r2SCAN+rVV10 run on SiO₂ (amorphous, ordinary density, from bond switching), one N2 molecule (remark: the glass is a bond-switching model) finished: binding energy at the deepest site in the host (free gas as zero, negative if bound, median across 5 cells) = -0.29 eV, ZPE-corrected solution energy at the most stable site (relative to the free gas, negative if bound, median of 5 cells) = -0.26 eV
PBEsol (partly with r2SCAN force constants) + T-matrix and Boltzmann transport run on gallium arsenide, Sb at the As position (Sb(As)), neutral, 1e20 defects/cm³ (remark: the same calculation in r2SCAN missed its lab check) finished: phonon heat conductivity at a temperature of 200 K = 43.9 W/m·K, phonon heat conductivity at a temperature of 400 K = 21.7 W/m·K, phonon heat conductivity at a temperature of 600 K = 14.1 W/m·K